Simulation summary

compound, space group, system, theory, remark, result
a regular Si-O bond near the interface of HfSiO4 on Si(001), -, "0.1 Å into the Si from interface 1, the upper (001) face of Si against HfSiO4, total charge 0, reaction: among the atoms of Si-O + H2O, a step that breaks O-H and forms Si-O and O-H", HSE06, one path at one site in one model; a more direct path may be much lower; not checked against measurements, energy of the transition state with respect to the neutral site plus free H2O 1.65 eV
rutile SnO2, P42/mnm, "N on O's site, net spin 2 μB at charge +3 and 1 μB at charge +2", DD-r2SCAN + one-dimensional multiphonon theory with HSE06 coupling, "it has rearranged away from the named sites; one charge is never the lowest (negative U); the repulsion is overstated; such values missed their lab check badly, and real capture can be far faster", "direct multiphonon hole capture cross-section at room temperature, charge state +2 5.7e-21 cm²"
amorphous In-Ga-Zn oxide (In:Ga:Zn = 2:3:1), -, "O atom (bonded to 1 In and 2 Ga; 3.73 Å from the defect) at an O vacancy (charge 0; the missing O was bonded to 1 In, 1 Ga and 1 Zn; nearest metals In at 1.8 Å, Ga at 2.0 Å, Zn at 2.2 Å, In at 3.3 Å and In at 3.5 Å)", r2SCAN, such values missed their lab check; a learned potential made the glass; includes a lasting rearrangement of the glass, ¹⁷O QCC (C_Q) 4.59 MHz; quadrupole asymmetry parameter η 0.61
Ta2N, P-31m, "K migration by the vacancy mechanism, on Ta's site, paired with a vacancy of Ta, rich limits set by the pure elements or spontaneous vacancies, ignoring other compounds", r2SCAN, this method missed its lab check; diffusion in real samples may be far faster, diffusion activation energy at the equilibrium vacancy concentration under Ta-rich conditions 6.07 eV; diffusion activation energy at the equilibrium vacancy concentration under N-rich conditions 4.53 eV
reaction Rh(EtCp)(chd)(g) + 17/2 H2(g) → Rh(s) + C6H6(g) + 7 CH4(g), -, "chd: 1,3-cyclohexadiene", RPBE//rev-vdW-DF2, "this method missed its lab check, putting depositions too far uphill", "E_elec(products) − E_elec(reactants) -8.46 eV; ΔrG at 200 °C, pi = 1 bar for every gas -6.98 eV; ΔrG at 300 °C, pi = 1 bar for every gas -6.91 eV; ΔrG at 400 °C, pi = 1 bar for every gas -6.81 eV"
"H2O2/F⁻ oxidation of the Si-H bond in the SiGe cluster model Si(GeH3)3-H, in water", -, "3 further explicit waters, etchant at 1 mol/L, its parts already together, multistep oxidation", ωB97M-V/C-PCM//B3LYP-D4, this method missed its lab check; the change with temperature is unreliable, decadic logarithm of the Eyring–Polanyi rate per bond in s⁻¹ at 80 °C with the pre-formed etchant complex at 1 mol dm⁻³ -7.9
a-In-Ga-O (cation ratio In:Ga = 2:1), -, "O atom (bonded to 2 In and 1 Ga; to 3 In and 1 Ga without the defect; 2.14 Å from the defect) at an O vacancy (charge +2; the missing O was bonded to 2 In and 1 Ga; nearest metals Ga at 2.1 Å, In at 2.3 Å, In at 2.4 Å, In at 3.4 Å and In at 3.6 Å)", LAK on r2SCAN geometries, such values missed their lab check; a learned potential made the glass, ¹⁷O QCC (C_Q) 3.55 MHz
amorphous CaMgSi2O6, -, "reaction Ca-O + H2 → Ca-H + H-O of one molecule with one Ca-O bond, at one 2.24 Å bond picked for a low transition state, with the attacked Ca bonded to 5 O, and the leaving O to 1 Si, 1 Mg and 1 Ca at angles of 99° and 107° to the bond", r2SCAN on r2SCAN+rVV10 geometries, the same calculation in r2SCAN+rVV10 missed its lab check on reaction energies; a learned potential made the glass; other bonds change too; the search is unsure in glasses with a metal; the attacked bond doesn't fully break, overall reaction energy from the free gas molecule and guest-free glass to the product (negative if downhill) 0.89 eV
Ta45N30O25 (amorphous), -, melt-quenched, PBEsol, a learned potential made the glass, typical spacing between each oxygen atom and the closest other oxygen atom 2.54 angstrom; typical nearest-neighbor distance dNN from O sites to N atoms 2.62 angstrom; typical nearest-neighbor distance dNN from O sites to Ta atoms 2.00 angstrom; typical spacing between each nitrogen atom and the closest other nitrogen atom 2.72 angstrom; typical nearest-neighbor distance dNN from N sites to Ta atoms 2.03 angstrom; typical spacing between each tantalum atom and the closest other tantalum atom 2.83 angstrom
reaction Sc(Me-amd)Cp2* → Sc(CH3NC(CH3)NCH2)Cp2* + H* on Al/Sc-terminated Al3Sc(111) precovered with 2.0 (Cp) per nm², -, "2.03 nm² cell, Me-amd: N,N'-dimethylacetamidinate", harmonic transition-state theory on optB88-vdW//rev-vdW-DF2, "the same calculation in rev-vdW-DF2 missed its lab check on clean surfaces' barriers; may be too fast, as any rise to the separated fragments isn't counted", log10(kf/s⁻¹) at 200 °C 1.4; log10(kf/s⁻¹) at 300 °C 3.2; log10(kf/s⁻¹) at 400 °C 4.5
gaseous CCl2BrI, -, name: bromodichloroiodomethane, binary-encounter-Bethe (BEB) theory on G0W0 levels//ωB97X-D3(BJ), not checked against measurements, electron-impact ionisation rate coefficient for Maxwellian electrons at kT = 2 eV 5.7e-16 m³/s; electron-impact ionisation rate coefficient for Maxwellian electrons at kT = 3 eV 4.7e-15 m³/s; electron-impact ionisation rate coefficient for Maxwellian electrons at kT = 5 eV 2.9e-14 m³/s; electron-impact ionisation rate coefficient for Maxwellian electrons at kT = 10 eV 1.4e-13 m³/s
amorphous In-Zn oxide (In:Zn = 1:5), -, "O atom (bonded to 1 In and 3 Zn; 3.08 Å from the defect) at an O vacancy (charge +2; the missing O was bonded to 4 Zn; nearest metals Zn at 2.1 Å, Zn at 2.4 Å, Zn at 2.5 Å, Zn at 3.1 Å and Zn at 3.2 Å)", LAK on r2SCAN geometries, such values missed their lab check; a learned potential made the glass; includes a lasting rearrangement of the glass, ¹⁷O QCC (C_Q) 3.63 MHz
(2×1)-reconstructed Si(100) carrying one Cl on every dimer atom, -, "etch step (*Ge)2(*SiCl)SiCl + Cl(g) → (*Ge)(*SiCl)SiCl2 + *Ge• (Cl• breaking the Si-Ge back bond, from the Si side; Ge in place of two of the site's Si neighbours), 1.18 nm² cell", r2SCAN+rVV10, the saddle covers only part of the step; the saddle may be that of another motion, zero-point correction to the activation barrier from the adsorbed state 0.00 eV
"initially bare Ge(100), with buckled dimers (p(2×2)), then modified (added Br: 3.1 per nm²)", -, "recoil ejection of Br from the surface, kick along the outward normal to the Br atom, which has 1 Br-Ge bond to the surface and is outermost, 1.28 nm² cell at 0 K, one trajectory after a recoil of 3.893 eV", r2SCAN molecular dynamics, -, pull-back force on Br at 17.31 fs 2.00 eV/Å; pull-back force on Br at 38.36 fs 1.82 eV/Å; pull-back force on Br at 64.44 fs 1.40 eV/Å; pull-back force on Br at 97.89 fs 0.72 eV/Å; pull-back force on Br at 133.89 fs 0.37 eV/Å
monoclinic O2Zr, -, "pair made of an Y-for-Zr substitution and a Ti-for-Zr substitution, charge -1, atom: O with 1 Ti at 1.82 Å, 1 Zr at 2.18 Å and 1 Y at 2.26 Å, 1.8 Å from the defect", r2SCAN ΔSCF, such values missed their lab check, O 1s BE shift referenced to the same crystallographic site in the pristine host -0.12 eV; O 1s core-level shift with respect to the site-averaged pristine bulk value -0.34 eV; O 1s initial-state CLS vs. the equivalent site in defect-free bulk 0.07 eV; ΔEB(O 1s) due to final-state effects (vs. the same site in the pristine host) -0.19 eV
alpha-quartz O2Si, #154, "pair made of a Hf-for-Si substitution and an Al-for-Si substitution, charge 0, C1 symmetry, local vibrational mode: the only one, mostly of atoms other than the defect's Al, in a phonon gap", PBEsol at r2SCAN's lattice, "its lab check passed, but had no case like this", ν_harm 985 cm-1
inward transport of oxygen atoms at the (111)-oriented palladium surface, -, "1.7 O atoms/nm², from its most stable site up to 2.15 Å deep to that 2.15 to 4.3 Å deep", r2SCAN+rVV10 on rescaled rev-vdW-DF2 geometries, "not checked against measurements; not the effective barrier, as the route passes a lower minimum that would trap the atom", ETS − EIS without zero-point energy 1.11 eV
"SiMe4 adsorbed on fluorinated rutile TiO2(110), with 5.2 terminal F and 5.2 bridging F per nm²", -, "coverage 0.87 per nm², intact", RPBE-D3//r2SCAN+rVV10, "not checked against measurements; depends on the slab's thickness; the surface is metastable, as it has a lower form", adsorption energy E_ads (negative = exothermic) -0.38 eV
"Ir(111), with a quarter layer of O in fcc hollows (2×2)", -, "band of the skeletal bend at CH bonded to two C and Ru (mixed with the antisymmetric Ru-C stretch of CH bonded to two C and Ru; skeletal bend at C bonded to two C, Ir and Ru; the lower in wavenumber of 2 such; 4 modes per cell) at the reacting site after the step RuCp2 → C10H9Ru* + H* (RuCp2 dissociates at a C-H bond of a ring), 1.0 nm² cell", rev-vdW-DF2, such values missed their lab check in r2SCAN+rVV10; the product may have lower forms, intensity-weighted ⟨ν̃_harm⟩ 568 cm-1
aqueous equilibrium [As(C2H4NO2)(OH)5]⁻ + C2H5NO2 ⇌ [AsO(C2H4NO2)2(OH)2]⁻ + 2 H2O, -, "ligand, in any protonation state: glycinate", DLPNO-CCSD(T)/CBS//B3LYP-D4 plus ωB97M-V/SMD solvation with no outer waters, "not checked against measurements, and ωB97M-V/SMD's mean absolute error on binding constants is 9.3 log units", logarithm of the equilibrium constant (log_10 K) at 25 °C 1.9
beta-Si3N4 (0001) (clean surface), -, "C atom (bonded to N and 3 C; C-N 1.50 Å, C-C 1.53 Å) of intact adsorbed W(NtBu)2(NMe2)2, coverage 0.67 per nm²", HSE06 ΔSCF on r2SCAN+rVV10 geometries, "not checked against measurements; the surface is metastable, as it has a lower form; partly dissociated, with a bond stretched by over 18%", core-level C 1s binding-energy shift (relative to C bonded to N and 3 C in gaseous W(NtBu)2(NMe2)2) 0.43 eV
gaseous BMe3(thf), -, name: trimethyl(tetrahydrofuran)boron, ωB97M-V//ωB97X-D3(BJ), -, C 2p component of the MO emptied upon vertical ionization 56 %; B 2p component of the MO emptied upon vertical ionization 13 %; H 1s component of the MO emptied upon vertical ionization 13 %; O 2p component of the MO emptied upon vertical ionization 11 %; RMS radius of the orbital vacated by vertical ionization 1.9 angstrom
cubic Sc2O3, Ia-3, "Mg on Sc's site next to a vacancy of Sc, in its lowest form at each charge", r2SCAN, the supercell may bias an open shell's anisotropy; not checked against measurements, "lowest (most negative or least positive) strain derivative of the formation energy among defect orientations, (001) biaxial tension, charge state -1, Fermi level at the valence band maximum -67 meV/%; maximum dE_f/dε over defect orientations for biaxial tensile strain in the (001) plane, q = -1, EF at the VBM 38 meV/%; strain sensitivity of the defect formation energy under [110] uniaxial tensile stress, signed minimum over orientations (q = -1, Fermi level at VBM) -66 meV/%; maximum strain derivative of the defect formation energy over orientations, uniaxial tension along [110], charge state -1, Fermi level at the VBM 95 meV/%"
an adlayer of CO on Al-terminated NiAl(100), -, 1.0 nm² cell, rev-vdW-DF2, lies above a mixture of thinner and denser layers in rev-vdW-DF2, work function for an areal density of 6.0 adsorbates per nm² 5.23 eV; average Bader charge per adsorbate at a coverage of 6.0 nm⁻² -2.64 e; work function for an areal density of 8.0 adsorbates per nm² 5.30 eV; average Bader charge per adsorbate at a coverage of 8.0 nm⁻² -2.28 e